First-principles data

HSE06 predicts that CsRb₂NbSe₃Te (Cm) (+1% uniaxial strain along [010]) (remark: without LO-TO splitting) has a maximum zone-center phonon frequency (no LO-TO splitting) of 323 1/cm.